Computed values

1. SbP5 in Cm: DFT-HSE06 calculated layer band gap 1.93 eV
2. monoclinic hafnium dioxide, F_{i}–C_{O} center: DFT-r2SCAN (remark: C_O–F_i(+3) can rearrange into a lower defect; C_O–F_i can rearrange into a lower defect; F_i can rearrange into a lower defect) binding energy (positive if they attract) (C_O(+4) + F_i(-1) → C_O–F_i(+3)) 2.41 eV